{"formula": "Rb3MgNi2F9", "sg": "P-3m1, no. 164", "xc": "r²SCAN+U", "m_e* in the ab plane [m0]": 7.5, "effective mass of electrons along the crystallographic c axis [m0]": 44}
{"formula": "AgCu2TeO6", "sg": "C2/c, no. 15", "xc": "r2SCAN", "electron mass in a direction 4° away from the perpendicular to the b–c plane [m0]": 2.4, "electron mass 4° off the c-axis [m0]": 5.8, "electron effective mass along b [m0]": 7.3}